DFT results

compound  space group  case  theory  remark  result
tetragonal PbTiO3  P4mm  interstitial K  DD-RSH-CAM  a lower state may be missing; this method missed its lab check  highest stable charge 1 e; lowest stable charge 0.00 e
low-density amorphous SiO2 network  -  reaction Si-O + H2 → Si-H + H-O of one molecule with one Si-O bond, at one 1.62 Å bond picked as typical, with the attacked Si bonded to 4 O, and the leaving O to 2 Si at an angle of 129° to the bond  r2SCAN on r2SCAN+rVV10 geometries  the same calculation in r2SCAN+rVV10 missed its lab check on reaction energies; the glass is a bond-switching model  reaction energy (from the free gas and the empty glass, negative if favourable) 1.71 eV
ordered Hf0.5Zr0.5O2  Pc  S-on-O substitution (S_O), on the O site with 2 Hf + 1 Zr neighbours at a mean 2.11 Å, net spin 0 μB at charge +2 and 1 μB at charge +1, in a metastable form at charge +1  DD-r2SCAN  a lower electronic state was found; one charge is never the lowest (negative U); the host also self-traps holes; such values missed their lab check  vertical photoionization energy (hole release from charge +2) 5.60 eV
BAs (F-43m) with C on 3.12% of the B sites (1.1×10²¹ cm⁻³)  -  periodic array of neutral dopants, at the undoped r2SCAN lattice, no spin-orbit coupling  LAK on r2SCAN geometries  the same calculation in HSE06 missed its lab check  computed change in the band gap on doping (between the host-like band edges) -0.061 eV